First-principles data

Within r2SCAN+U, monoclinic strontium titanium vanadium oxide (Sr₃Ti₂VO₉) [C2/m] is found to have a bulk modulus B0 of 182 GPa.